Calculated properties

Task: estimate the r2SCAN result for Ti3Co3Ge2Si (P-62m).
Answer: electronic DOS in a window of about ±0.2 eV centered on the Fermi energy 0.637 states/eV per atom, spin polarization P close to the Fermi level 14.37 % and maximum spin magnetic moment on a single atom 0.389 μB

Q: What does PBEsol+U give for tetragonal MoO2Se (P4/mmm, No. 123)?
A: The electronic DOS in a window of about ±0.2 eV centered on the Fermi energy is 0.137 states/eV per atom.

Task: estimate the PW91 result for cubic RhGe (Pm-3m, No. 221) (under +2.25% shear between [110] and [001]).
Answer: electronic DOS in a window of about ±0.2 eV centered on the Fermi energy 1.197 states/eV per atom, avg. Fermi velocity vF 3.345 10⁵ m/s, strain energy per atom 0.769 meV atom⁻¹ and shear component of the stress tensor 0.786 GPa

Task: estimate the SCAN result for trigonal ZrMoN2 (P-3m1, No. 164).
Answer: electronic DOS in a window of about ±0.2 eV centered on the Fermi energy 0.285 states/eV per atom

Q: What does PBEsol give for rhombohedral TiIn (R-3m, No. 166)?
A: The electronic DOS in a window of about ±0.2 eV centered on the Fermi energy is 1.117 states/eV per atom and the avg. Fermi velocity vF is 2.634 10⁵ m/s.

Task: estimate the WC result for monoclinic Rh3Al4 (Cm, No. 8).
Answer: electronic DOS in a window of about ±0.2 eV centered on the Fermi energy 0.373 states/eV per atom

Task: estimate the vdW-DF2 result for orthorhombic WAg (Cmmm, No. 65).
Answer: electronic DOS in a window of about ±0.2 eV centered on the Fermi energy 0.727 states/eV per atom and avg. Fermi velocity vF 5.599 10⁵ m/s

Task: estimate the RPBE result for fluorite-type GeO2.
Answer: electronic DOS in a window of about ±0.2 eV centered on the Fermi energy 0.017 states/eV per atom

Q: What does SCAN give for NiAs-type CrTe (P63/mmc) (-1% uniaxial strain along [11-20])?
A: The electronic DOS in a window of about ±0.2 eV centered on the Fermi energy is 0.348 states/eV per atom, the avg. Fermi velocity vF is 4.563 10⁵ m/s, the spin polarization P close to the Fermi level is 99.99 % and the maximum spin magnetic moment on a single atom is 3.987 μB.
In experiments on unstrained CrTe (NiAs type, P63/mmc), the ordered moment is 2.45 μB (for Cr).

Q: What does PBEsol give for orthorhombic RhIrO4 (Cmmm, No. 65)?
A: The electronic DOS in a window of about ±0.2 eV centered on the Fermi energy is 0.541 states/eV per atom.

Task: estimate the PBEsol result for WTiSSe3 (P3m1) (-3% biaxial strain in the (0001) plane).
Answer: electronic DOS in a window of about ±0.2 eV centered on the Fermi energy 0.279 states/eV per atom

Q: What does PBEsol give for tetragonal TiTaRu2 (P4/mmm, No. 123) (+2% (110) biaxial strain)?
A: The electronic DOS in a window of about ±0.2 eV centered on the Fermi energy is 0.794 states/eV per atom, the avg. Fermi velocity vF is 3.590 10⁵ m/s, the strain energy per atom is 11.27 meV atom⁻¹ and the average in-plane normal stress (+ tensile, − compressive) is 6.475 GPa.